Computed values

scandium monotelluride (P6_3/mmc) by r²SCAN+rVV10 -> density ρ 5.70 g/cm³, formation energy ΔEcp relative to the most competing phases 17 meV per atom, cohesive energy 4.68 eV atom⁻¹, N(EF) 0.59 per eV per atom; vs measured: ScTe (hexagonal, P63/mmc): density = 5.65 g/cm³ (298 K)
TaRu2 (I4/mmm) by r²SCAN+rVV10 -> shear modulus G 68 GPa, Young's modulus 190 GPa
Sc2O (I41/amd) by r²SCAN+rVV10 -> bulk elastic modulus 123 GPa
Ca4Zn2N (I4_1/amd) by r²SCAN, from the Fermi surface -> mean intraband plasma frequency 2.60 eV
Ag2FeSnSe4 (I-42m) by r²SCAN -> E_f -0.31 eV atom⁻¹; vs measured: Ag2FeSnSe4 (phase not stated): formation enthalpy = -251.8 kJ/mol (298 K, first of two phase regions, EMF of galvanic cells)
CrHf4N5 (R-3m) by r²SCAN -> atomic volume 11.1 A^3/atom
Lu2ZrO5 (C2/c) by r²SCAN -> bulk elastic modulus 166 GPa
alpha-quartz-type ferric orthophosphate (P3_121) by r²SCAN+U (remark: without scattering by spins) -> lattice thermal conductivity along the a axis at room temperature from the Boltzmann transport equation with r2SCAN+U 1.36 W m⁻¹ K⁻¹, lattice contribution to the thermal conductivity along b at room temperature (Peierls–Boltzmann equation, r2SCAN with a Hubbard U correction) 1.36 W m⁻¹ K⁻¹, phonon thermal conductivity in the c direction at room temperature from the BTE with r2SCAN+U force constants 2.31 W m⁻¹ K⁻¹, largest principal value of the r2SCAN+U BTE lattice thermal conductivity tensor at room temperature 2.31 W m⁻¹ K⁻¹, r2SCAN+U BTE mean phonon thermal conductivity at room temperature neglecting phonon-isotope scattering 1.68 W m⁻¹ K⁻¹
V4W3Al (Pmmm) by r²SCAN, for the best-conducting or the mean polarisation (remark: above a zero of ε1 at 2.73 eV that is too damped to count) -> lowest plasmon energy (best-conducting or mean polarization) 22.85 eV
K2Ga3 (I4/mmm) by r²SCAN -> theoretical band-gap energy 0.54 eV
KCdSb (P4/nmm) by r²SCAN+rVV10 -> bulk elastic modulus 27 GPa
BaTb2O4 (Pnma) by Boltzmann equation in the hybrid HSE06 -> off-diagonal fraction κOD/κL at room temperature from phonon Boltzmann transport at the HSE06 level 8.31 %, max/min LTC anisotropy at room temperature (DFT-HSE06 + BTE) 2.47, lattice contribution to the thermal conductivity at room temperature, minimized over direction (Boltzmann equation, HSE06 hybrid functional) 3.16 W m⁻¹ K⁻¹, mean frequency-normalised phonon linewidth at room temperature from HSE06 Boltzmann transport 2.61 %, average lattice thermal conductivity at room temperature (HSE06) 4.9 W m⁻¹ K⁻¹
Ca3MgSe4 (Cmmm), temperature: 300 by r²SCAN -> lattice thermal conductivity along [001] at room temperature obtained by solving the BTE with r2SCAN force constants 5.63 W m⁻¹ K⁻¹
(010)-oriented RbCuBr2 surface (C2/c) by r²SCAN+rVV10 -> specific surface energy 0.16 J/m²
ordered CuIn0.5Ga0.5S2 (I-42m) by r²SCANh, of the electrons alone, at long wavelengths -> birefringence 0.048, real part of the refractive index 2.612
ordered CuGaTe0.5S1.5 (C2) by Boltzmann equation in r²SCAN -> proportion of κL due to wave-like phonon tunnelling at room temperature (Boltzmann equation, r2SCAN) 1.48 %, ratio of κL in the most conductive direction to that in the least conductive at room temperature (Boltzmann transport, r²SCAN) 1.24, lattice contribution to the thermal conductivity along the least conducting axis at room temperature, calculated by solving the BTE with the r²SCAN functional 6.90 W m⁻¹ K⁻¹, mean relative spectral width of the phonon modes at room temperature from Boltzmann transport theory at the r²SCAN level 2.68 %, average lattice thermal conductivity at room temperature from the Boltzmann transport equation with r2SCAN 7.87 W m⁻¹ K⁻¹
SrSbF5 (Pbcm) by r²SCAN+rVV10 -> bulk elastic modulus 46 GPa
Cu6SnO8 (Fm-3m) by r²SCAN+U -> E_f -0.99 eV atom⁻¹
(103)-oriented Ti3CN2 surface (Immm) by r²SCAN -> work function φ 3.11 eV
La7Pd3 (P6_3mc) by r²SCAN -> relative width of the superconducting gap distribution on the Fermi surface in r2SCAN, with any spin-orbit coupling correction 16 %, intrinsic London penetration depth from r²SCAN, with any correction for spin-orbit coupling 143 nm, r2SCAN superconducting coherence length in the clean limit, including any spin-orbit correction 51 nm, λep⟨(ħω)²⟩ 52.9 meV², ω_log (r2SCAN, with any SOC correction) 6.9 meV
Cr5SiB2 (I4/mcm) by r²SCAN, from the optical spectrum -> free-carrier plasma energy 1.91 eV
InMoO3 (P-1) by r²SCAN+U -> net magnetic moment μ 0.10 Bohr magnetons per atom
(10-10)-oriented gallium mononitride surface by r²SCAN+rVV10 -> specific surface energy 2.09 J/m²
GaMoO3 (C2/c) by r²SCAN+U -> net magnetic moment μ 0.00 Bohr magnetons per atom
(001)-oriented RbTaS5 surface (P2_1/c) by r²SCAN -> specific surface energy 0.13 J/m²
protactinium diphosphide (P4/nmm) by r²SCAN+rVV10 -> atomic volume 19.4 A^3/atom
TcIr3 (P6_3/mmc) by r²SCAN -> atomic volume 14.1 A^3/atom
ZrNiAl-type LaPdSn by r²SCAN+rVV10 -> E_f -1.00 eV atom⁻¹
Ti5CuBi3 (P6_3/mcm) by r²SCAN -> current spin polarization (I_maj − I_min)/(I_maj + I_min) 0.00 %, minimum plasma energy ħω_p over all directions 2.14 eV, largest principal value of the plasma frequency tensor 3.08 eV, ρλ product 23.8 10⁻¹⁶ Ω m², resistivity–mean free path product along the most favorable axis 15.6 10⁻¹⁶ Ω m², ρ × λ (worst-case axis) 32.2 10⁻¹⁶ Ω m²
(011)-oriented Ca2Au3In5 surface (Cmc2_1) by r²SCAN+rVV10 -> specific surface energy 1.01 J/m²
(10-1)-oriented Na3Sr2SbO6 surface (C2/m) by r²SCAN -> specific surface energy 0.68 J/m²
K2NiO2 (I4/mmm) by Boltzmann equation in r²SCAN+U -> coherence fraction κC/κL at room temperature (r2SCAN+U, BTE) 4.97 %, mean relative phonon linewidth at room temperature (BTE, r2SCAN+U) 3.86 %